Calculated properties

| Formula | Case | Method | Spin-up minus spin-down electron count in the atom's Voronoi cell [electrons] |
|---|---|---|---|
| m-HfO2 | Zr-W pair (Zr_Hf–W_Hf), charge 0, spin 1, about C1 symmetry, nucleus: Hf with 7 O at 2.05 to 2.24 Å, 3.42 Å from the atom with the most spin | PBEsol on HSE06 geometries | 0.008 |